First-principles data

When TiNbCo4 [F-43m] is calculated with PBE, the DOS near E_F (about ±0.4 eV) is 1.431 states/eV per atom.
We ran LDA on a neutral Ge vacancy (next to 4 Si) in SnGeSi [P3m1] (24-atom cell) and found that its DOS near E_F (about ±0.4 eV) is 0.204 states/eV per atom.